* MgTiO3 in C2/m: r²SCAN hole effective mass (harmonic mean over directions) 2.494 m_0
* CdCl₆Hf in No. 166: GGA-PBE hole effective mass (harmonic mean over directions) 3.784 m_0
* CuGaO₈W₂ in No. 3, (100) in-plane biaxial strain of +0.75%: GGA-PBEsol (remark: doubtful) hole effective mass (harmonic mean over directions) 3.027 m_0
* NbS₅Ta in No. 25: GGA-PBE hole effective mass (harmonic mean over directions) 1.730 m_0
* Ga₃NP₂ in No. 36: GLLB-SC hole effective mass (harmonic mean over directions) 0.561 m_0
* In2AlP2As in P3m1: GGA-PBE hole effective mass (harmonic mean over directions) 0.149 m_0, GH 33.72 GPa, E_VRH 85.62 GPa, elastic stiffness constant C11 113.5 GPa, elastic stiffness constant C12 39.68 GPa
* 2H-Si₀.₅Ge₀.₅, (0001) in-plane biaxial strain of +1%: GGA-PBEsol (remark: doubtful: the gap is so narrow that the bands may be inverted) hole effective mass (harmonic mean over directions) 0.161 m_0
* LaNaO₆Ti₂ in No. 123: GGA-PBE (remark: doubtful) hole effective mass (harmonic mean over directions) 1.264 m_0
* O₅TaV in No. 10, at 5 GPa: LDA (remark: doubtful) hole effective mass (harmonic mean over directions) 1.950 m_0
* SnSc2Te4 in R-3m: rev-vdW-DF2 hole effective mass (harmonic mean over directions) 0.370 m_0
* ordered Mg₀.₂₅Cd₀.₇₅S in No. 160, uniaxially strained by +1.6% along [0001]: GGA-PBEsol (remark: doubtful: the differences between the cells may be largely numerical noise or rounding) hole effective mass (harmonic mean over directions) 0.377 m_0
* SnSSe, sheet, -1.6% biaxial strain in its plane: r2SCAN+rVV10 hole effective mass (harmonic mean over directions) 0.344 m_0
* GeScSb3Te7 in P3m1: LDA hole effective mass (harmonic mean over directions) 0.139 m_0
* ordered In₀.₅Al₀.₅Se₀.₅Te₀.₅ in No. 156, (0001) in-plane biaxial strain of -0.8%: GLLB-SC hole effective mass (harmonic mean over directions) 0.343 m_0
* Al₃AsP₂ in No. 156: r²SCAN hole effective mass (harmonic mean over directions) 0.331 m_0
* Al₁₂As₉P₂Sb in No. 6, (010) in-plane biaxial strain of -1.2%: GGA-PBE hole effective mass (harmonic mean over directions) 0.259 m_0, E_strain 3.065 meV/atom, average in-plane normal stress (+ tensile, − compressive) -1.754 GPa
* Au₂O₄Pb in No. 88: GGA-PBE hole effective mass (harmonic mean over directions) 1.994 m_0
* MgAl2O4 in R3m, -0.5% biaxial strain in the (0001) plane: LAK hole effective mass (harmonic mean over directions) 1.864 m_0, E_strain 0.822 meV/atom, average in-plane normal stress (+ tensile, − compressive) -2.396 GPa
* N₁₁Si₆Y₃ in No. 100, -2.25% biaxial strain parallel to (110), zero out-of-plane strain: GGA-PBEsol hole effective mass (harmonic mean over directions) 1.461 m_0, E_strain 14.31 meV/atom, average in-plane normal stress (+ tensile, − compressive) -8.588 GPa
* Y3TaO7 in C2221, +1.5% biaxial strain in the (001) plane: GGA-PBEsol hole effective mass (harmonic mean over directions) 1.820 m_0, E_strain 4.007 meV/atom, average in-plane normal stress (+ tensile, − compressive) 3.506 GPa
* ordered In₀.₂₅Ga₀.₇₅Se in No. 156: PBE+D3(BJ) hole effective mass (harmonic mean over directions) 0.185 m_0
* BeO₄Se in No. 82: LAK (remark: doubtful) hole effective mass (harmonic mean over directions) 2.650 m_0
* AlInO₃ in No. 12: r²SCAN (remark: doubtful) hole effective mass (harmonic mean over directions) 1.031 m_0
* ordered NaTa₀.₅Nb₀.₅O₃ in No. 123, sheared by +3.38% between the [001] and [100] axes: GGA-PBEsol (remark: doubtful) hole effective mass (harmonic mean over directions) 1.652 m_0
* B-O₅Ta₂ in No. 15, (001) in-plane biaxial strain of +1.2%: GGA-PBEsol hole effective mass (harmonic mean over directions) 4.903 m_0, E_strain 2.659 meV/atom, average in-plane normal stress (+ tensile, − compressive) 3.233 GPa
* ordered In₀.₇₅Ga₀.₂₅Te₀.₂₅Se₀.₇₅ in No. 6, -2.25% biaxial strain parallel to (001), zero out-of-plane strain: PBEsol+D3 hole effective mass (harmonic mean over directions) 0.184 m_0
* TiSi4C5 in R3m: WC hole effective mass (harmonic mean over directions) 0.788 m_0
* In₂O₇Sn₂ in No. 227, at 6 GPa: r²SCAN hole effective mass (harmonic mean over directions) 0.885 m_0
* In8GeSiO16 in P-1, at 6 GPa: GGA-PBE (remark: doubtful) hole effective mass (harmonic mean over directions) 4.818 m_0
* GeS₂Sb₂Te₂, sheet, +0.8% in-plane biaxial strain: rVV10 hole effective mass (harmonic mean over directions) 1.564 m_0, E_strain 0.944 meV/atom, mean normal membrane stress (tension positive) 0.888 N/m
* CaCd₂Cl₈Mg in No. 10: PBEsol+D3(BJ) (remark: doubtful) hole effective mass (harmonic mean over directions) 1.558 m_0
* HfO₄Sn in No. 113, uniaxially strained by +3% along [110]: GGA-PBEsol hole effective mass (harmonic mean over directions) 1.732 m_0, E_strain 11.34 meV/atom, uniaxial stress (tension positive) 9.966 GPa